First-principles data

compound	system	functional	IP [eV]	observed
zinc-blende InSb	(110) surface plane, film thickness 11.7 Å	DFT (PBE)	4.54	ionisation energy 4.77 eV (single crystal, (110) face, photoelectric threshold)